r2SCAN meta-GGA gives a neutral La vacancy in GaPdLaN (P4/nmm) (32-atom cell) a density of states within about 0.4 eV of the Fermi level of 0.296 states/eV per atom.

GAM gives Na substituting for Si (next to 4 Hf and 4 Si) in HfSi2 (C2/c) (1 in 20) (remark: doubtful: it relaxed to a cell whose proportions differ from the given one's by over 8%) a density of states within about 0.4 eV of the Fermi level of 0.248 states/eV per atom.

HSE06 hybrid DFT gives Zr-site Nb in Ir5ZrP (P4/mmm) (1 in 4) a density of states within about 0.4 eV of the Fermi level of 0.340 states/eV per atom.

DFT (PBEsol) predicts that a neutral Ni vacancy in Sn3Ni2 (P6_3/mmc) (30-atom cell) has a density of states within about 0.4 eV of the Fermi level of 0.375 states/eV per atom.

DFT (PBEsol) gives Sn3Si11 (I-4m2) a density of states within about 0.4 eV of the Fermi level of 0.071 states/eV per atom.

DFT (PBEsol) predicts that a neutral Rh vacancy (site 1 of 3) in Sr2Rh4Sn3Bi (P-4m2) (30-atom cell) has a density of states within about 0.4 eV of the Fermi level of 0.564 states/eV per atom.

r²SCAN+SOC gives GaRh3Sc2 (P-3m1) a density of states within about 0.4 eV of the Fermi level of 0.270 states/eV per atom.

AM05 gives Si-site Sb in WHfSi (Pnma) (1 in 8) a density of states within about 0.4 eV of the Fermi level of 0.452 states/eV per atom.

DFT-LDA gives a neutral Y vacancy in YAu5 (F-43m) (24-atom cell) a density of states within about 0.4 eV of the Fermi level of 0.424 states/eV per atom.

HSE06 hybrid DFT predicts that vanadium-site Zr in AlV2C MAX phase (1 in 16) has a density of states within about 0.4 eV of the Fermi level of 0.394 states/eV per atom.

DFT-LDA gives IrCo2Ga (F-43m) a density of states within about 0.4 eV of the Fermi level of 1.182 states/eV per atom, a spin polarisation near the Fermi level of -64.39 % and a largest spin moment on one atom of 1.654 μB.

HISS predicts that CdZr (P4/nmm) has a density of states within about 0.4 eV of the Fermi level of 0.553 states/eV per atom.

DFT (PBEsol) predicts that Ga3ZnY4 (Pmm2) has a density of states within about 0.4 eV of the Fermi level of 0.984 states/eV per atom.

r2SCAN meta-GGA gives Nb-site Mo in Au2Nb (P6/mmm) (1 in 9) a density of states within about 0.4 eV of the Fermi level of 0.414 states/eV per atom.

DFT (PBEsol) predicts that AgRh2Sc3 (P4/mmm) has a density of states within about 0.4 eV of the Fermi level of 0.630 states/eV per atom.

r2SCAN meta-GGA gives the neutral N interstitial in PdHf2 (Fd-3m) (24-atom cell) a density of states within about 0.4 eV of the Fermi level of 0.807 states/eV per atom.

r2SCAN meta-GGA predicts that Cu-site Te in CuLa2O4 (Cmce) (1 in 4) has a density of states within about 0.4 eV of the Fermi level of 0.111 states/eV per atom.

TM gives a neutral Ga-on-Al antisite (site 1 of 3) in Al5Ga (P-3m1) (24-atom cell) a density of states within about 0.4 eV of the Fermi level of 0.407 states/eV per atom.

N12 gives a neutral Ir-on-Ta antisite in Ir5Ta (Cmmm) (36-atom cell) a density of states within about 0.4 eV of the Fermi level of 0.816 states/eV per atom.

r²SCAN+SOC gives Y5SiSe5 (C2/m) a density of states within about 0.4 eV of the Fermi level of 0.210 states/eV per atom.

r²SCAN+SOC predicts that Zr4O (R-3) has a density of states within about 0.4 eV of the Fermi level of 0.612 states/eV per atom.

HSE06 hybrid DFT predicts that Pt-site Au (site 2 of 5) in Pt5Rh2Ru7 (P3m1) (6.67% Au) has a density of states within about 0.4 eV of the Fermi level of 0.891 states/eV per atom.

r2SCAN meta-GGA gives a neutral La interstitial in LaTiO3 (P-1) (30-atom cell) a density of states within about 0.4 eV of the Fermi level of 0.336 states/eV per atom.

mBEEF predicts that Fe8RuMo3 (P3m1) (remark: doubtful) has a density of states within about 0.4 eV of the Fermi level of 1.054 states/eV per atom, a spin polarisation near the Fermi level of -22.97 % and a largest spin moment on one atom of 2.667 μB.